Simulation summary

compound & symmetry & case & theory & remark & result \\
\hline
orthorhombic YF$_{3}$ & - & Br-for-F substitution (Br$_{\mathrm{F}}$), on the 4c site with 3 Y + 8 F neighbours at a mean 2.63 Å & DD-RSH-CAM & a charge may not be stable; the host's gap may be too wide & (+2/+1) defect level above the top of the valence band 4.68 eV; (+2/+1) defect level below the bottom of the conduction band 8.84 eV; (+1/0) defect level above the top of the valence band 4.76 eV; (+1/0) defect level below the bottom of the conduction band 8.76 eV \\
aminated monoclinic HfO2(001), with 3.8 bridging NH2 and 3.8 bridging OH per nm², then modified (added HCl: 1.9 per nm²) & - & recoil ejection of HfCl from the surface, kick along the outward normal to the group HfCl as a whole with ligands that it shared with its neighbours, which has 6 Hf-O and 1 Cl-Hf bonds to the surface and whose Hf lies 3.18 Å below the highest atom, 1.06 nm² cell at 0 K & r²SCAN molecular dynamics & not checked against measurements; may be off, as the trajectory didn't conserve energy well; it passes close to another atom; the threshold for a recoil of one of its atoms alone could be quite different & recoil energy threshold for removal of Hf as HfCl(OH)$_{3}$ 24.5 eV \\
zinc-blende GaAs & F-43m & As on Ga's site next to a vacancy of Ga, charge 0, spin 1/2, about C1 symmetry, nucleus: As with 4 Ga at 2.45 to 2.47 Å, 4.05 Å from the atom with the most spin & r²SCAN on HSE06 geometries & probably depends on the cell's size; rough, as it's sensitive to the k-mesh & C$_{Q}$(⁷⁵As) 8.02 MHz \\
hydroxylated (101) face of α-cristobalite SiO$_{2}$ with 4.9 OH nm⁻² present as single silanols & - & band of the Si-O stretch of OH bonded to Si (the higher in wavenumber of 2 such; one mode per cell) at the reacting site after the step O-SiMe3* + SiH2(NEt2)2 → O-SiH2(NEt2)* + SiMe3(NEt2) (earlier: SiMe3(NMe2) binds at O-H and loses NMe2 as HNMe2), 1.6 nm² cell & rev-vdW-DF2 & the product may have lower forms & mean internuclear distance r of the bonds taking part in the stretch 1.627 Å \\
Ga-Zn-O in the amorphous phase (Ga:Zn at. ratio 1:2) & - & Zn atom (bonded to 4 O at 2.00 to 2.05 Å), defect-free, quenched sample 7 & HSE06 on r²SCAN geometries & such values missed their lab check; a learned potential made the glass & QCC C_Q for Zn-67 -19.2 MHz \\
beta-Ga2O3 & C2/m & Ca on Ga's site, charge +1, spin 1, on the Ga site with 6 O at a mean 2.00 Å, about C1 symmetry, nucleus: Ga with 4 O at 1.81 to 1.88 Å, 3.59 Å from the atom with the most spin & DD-PBE0 on HSE06 geometries & - & spin density integrated over the atom's Voronoi cell -0.005 electrons \\
cubic Y$_{2}$O$_{3}$ & Ia$\bar{3}$ & Zn-for-Y substitution (Zn$_{\mathrm{Y}}$), charge +2, spin 3/2, on the Y site with 6 O at a mean 2.28 Å, about C3 symmetry, nucleus: Y with 6 O at 2.22 to 2.33 Å, 2.3 Å from the atom with the most spin, mean of 3 alike & DD-PBE0 on HSE06 geometries & a lower, rearranged state exists; the ground state is unsure & spin density integrated over the atom's Voronoi cell -0.007 electrons \\
zinc-blende InSb & F-43m & Rh on In's site, with the pure elements as reservoirs & DFT-HSE06 & an unsure finite-size correction; a hybrid suits this metal reservoir poorly; not checked against measurements & formation energy (E$_{F}$ = E$_{g}$/2) 1.27 eV; q minimizing the formation energy E$_{f}$(q) at E$_{F}$ = E$_{g}$/2 above the VBM 0.00 e; ΔE$_{f}$(q = 0) with the Fermi energy at the VBM 1.27 eV \\
amorphous In-Ga-Zn oxide (In:Ga:Zn = 2:1:2) & - & O atom (bonded to 2 In, 1 Ga and 1 Zn; 2.86 Å from the defect) at an O vacancy holding one H (charge +1; as H on metal; the missing O was bonded to 2 Ga and 1 Zn; nearest metals Ga at 1.7 Å, Zn at 2.1 Å, Ga at 2.8 Å, Zn at 2.9 Å and In at 3.4 Å) & LAK on r²SCAN geometries & such values missed their lab check; a learned potential made the glass; includes a lasting rearrangement of the glass & ¹⁷O quadrupole coupling C_Q (eQV_zz/h) 2.67 MHz \\
Pca2₁ ZrO$_{2}$ with La on 6.25% and Nb on 6.25% of the cation sites & - & (001) film at 0% biaxial strain, one quasi-random Zr28La2Nb2O64 cell, uniform polarization reversal with the polar and spacer layers swapping roles & DFT-PBEsol & not checked against measurements & barrier height for polarization switching 22.9 meV per formula unit; energy difference between the reversed and initial states at fixed dopant positions -3.0 meV per formula unit; half of the polarisation reversal 2P_s along the c-axis 51.8 μC/cm² \\
amorphous In-Ga-Zn oxide (In:Ga:Zn = 5:1:3) & - & metal atom (of those within 4 Å) whose 1s level changes most at interstitial H (charge +1) & r²SCAN ΔSCF & not checked against measurements; a learned potential made the glass; without the cell's charged background, about 0.2 eV higher per unit of positive charge; some sites aren't minima in HSE06; some sites include a lasting rearrangement of the glass & min. ΔBE(Zn 2p) (8 Zn sites, vs. mean Zn BE of the defect-free film) -0.19 eV; Zn 2p chemical shift with respect to the average Zn 2p binding energy in the defect-free film, highest of 8 sites where that atom is zinc 0.29 eV \\
gallium vacancy near the heterointerface of pseudomorphic Al$_{0.5}$Ga$_{0.5}$N grown on GaN(0001) & - & 1.0 Å into the Al0.5Ga0.5N from interface 2, the N face, (000-1), of GaN against Al0.5Ga0.5N, at a site bonded to 4 N & DFT-HSE06 & one site in one model & total spin magnetisation in charge state 0 3 μ_B; closest N–N distance across the vacancy at charge 0 3.46 Å; largest atomic Hirshfeld spin population, on N, charge state 0 0.62 μ_B \\
reaction Hf(N(CH3)2)(NH3)(Cp)* → Hf(N(CH3)2)(Cp)* + NH3* on Hf/N-terminated HfN(100) & - & - & rev-vdW-DF2 & this method missed its lab check & E$_{a}$ from the adsorbed reactant 0.19 eV \\
AlH(CH$_{3}$)$_{2}$* → Al(CH$_{3}$)$_{2}$* + H* on Ru-precovered, Al-terminated RuAl(100) (22.3 Ru/nm²) & - & 1.07 nm² cell & harmonic transition-state theory on r²SCAN+rVV10//rev-vdW-DF2 & the same calculation in rev-vdW-DF2 missed its lab check on clean surfaces' barriers; the layer has a lower arrangement that the search missed; the program warned about an electronic state; the layer is metastable & reactive sticking coefficient at 300 °C (log10) 0.0 \\
GaN & - & B-for-Ga substitution complexed with a Mn-for-Ga substitution (B$_{\mathrm{Ga}}$–Mn$_{\mathrm{Ga}}$), in its lowest form at each charge & DFT-HSE06 & not checked against measurements & shift of the defect formation energy on -1.5% hydrostatic volume change, q = +1, Fermi level pinned at the valence band maximum -265 meV; shift of the defect formation energy on +1.5% hydrostatic volume change, q = +1, Fermi level pinned at the valence band maximum 253 meV; ΔE$_{form}$ (-2% biaxial strain, (001) plane, q = +1, E$_{F}$ at VBM) -414 meV; ΔE$_{form}$ (+2% biaxial strain, (001) plane, q = +1, E$_{F}$ at VBM) 488 meV; E$_{form}$(ε = -1%) − E$_{form}$(ε = 0), uniaxial σ ∥ [100], q = +1, E$_{F}$ = E$_{V}$, lowest-energy orientation -64 meV; E$_{form}$(ε = +1%) − E$_{form}$(ε = 0), uniaxial σ ∥ [100], q = +1, E$_{F}$ = E$_{V}$, lowest-energy orientation 56 meV \\
SiH$_{3}$Cl/CoSi$_{2}$(111) (Si-terminated) with 3.4 EtCp/nm² preadsorbed & - & 1.49 nm² cell & RPBE//rev-vdW-DF2 & the same calculation in rev-vdW-DF2 missed its lab check on clean surfaces; the layer has a lower arrangement that the search missed & ΔE$_{ads}$ (negative for stable adsorption) 0.19 eV \\
amorphous multicomponent oxide with In, Ga and Zn cations in a mole ratio of 5:1:6 & - & In atom (bonded to 5 O; 3.16 Å from the defect) at interstitial H (charge -1; as a hydroxyl; nearest metals Zn at 2.3 Å, Zn at 2.4 Å, Zn at 2.5 Å, In at 2.9 Å and Zn at 2.9 Å) & LAK on r²SCAN geometries & such values missed their lab check, which had only other elements; a learned potential made the glass; it may ionize in a larger cell; metals trap two of the electrons, and in HSE06 such forms are almost never as stable as charge +1; includes a lasting rearrangement of the glass & C_Q (e²qQ/h) of ¹¹⁵In 244 MHz \\
4H-SiC & - & Mg-for-Si substitution complexed with a Si-on-C antisite (Mg$_{\mathrm{Si}}$–Si$_{\mathrm{C}}$), 4H polytype, charge +3, Cs symmetry, local vibrational mode: the 3rd highest of 4, mostly of atoms other than the defect's Si, in a phonon gap & HSE06 at r²SCAN's lattice & its lab check passed, but had no case like this & harmonic vibrational wavenumber 674 cm^-1 \\
beta-Si$_{3}$N$_{4}$ & - & vanadium-for-Si substitution, charge 0, spin 1/2, about Cs symmetry, nucleus: V with 4 N at 1.84 to 1.87 Å, part of the defect and with the most spin & DFT-HSE06 & not checked against measurements & ⁵¹V quadrupolar coupling constant 6.15 MHz; nuclear quadrupole coupling asymmetry η 0.47 \\
gaseous MeOH & - & name: methanol & G0W0@ωB97X-D3(BJ)//ωB97X-D3(BJ) & not checked against measurements & binding energy of occupied level 6, counted from the highest, with levels of like energy grouped 22.9 eV; binding energy of occupied level 7, counted from the highest, with levels of like energy grouped 32.1 eV \\
Ru(0001), with a quarter layer of O in hcp hollows (2×2) & - & band of the symmetric Ti-N stretch of N bonded to two C and Ti (one mode per cell) at the reacting site after the step Ti(NMe2)4 → Ti(NMe2)3* + NMe2*, 1.0 nm² cell & rev-vdW-DF2 & such values missed their lab check in r2SCAN+rVV10; the product may have lower forms & ω$_{harm}$ 538 cm^-1 \\
bare AlN (10$\bar{1}$0) substrate & - & B atom (in B2H6; bonded to 3 H, and to N of the surface) of reacted B2H6 (rearranged), coverage 1.08 per nm² & PBEsol ΔSCF on r²SCAN+rVV10 geometries & its lab check passed, but had no case like this; other products may be lower & B 1s BE (vs. E$_{vac}$ of the adsorbate-free surface, one-point calibration to experiment) 195.07 eV \\
rhombohedral perovskite AlLaO$_{3}$ & - & Zn-for-Al substitution (Zn$_{\mathrm{Al}}$), in its lowest form at each charge & DFT-r2SCAN & rough, as the host's stress is far from linear; the supercell may bias an open shell's anisotropy; not checked against measurements & change in formation energy per unit tensile biaxial strain in the (001) plane for charge state +1 with the Fermi level at the valence band maximum -154 meV/%; lowest slope of formation energy vs. tensile strain among defect orientations, uniaxial stress along [100], charge +1, Fermi level at the valence band maximum -53 meV/%; maximum strain derivative of the defect formation energy over orientations, uniaxial tension along [100], charge state +1, Fermi level at the VBM -16 meV/% \\
Rh2Si-terminated MnP-type RhSi(101) / 4 atomic planes of hcp Ru(0001) / Rh2Si-terminated MnP-type RhSi(101) junction & - & listed from the bottom up, matched at 3:12:3 surface cells, strained by up to 2.8%, close-packed rows parallel, the two leads twinned & DFT-r2SCAN & an idealized interface & interlayer spacing (between the Ru and the upper RhSi) 2.19 Å \\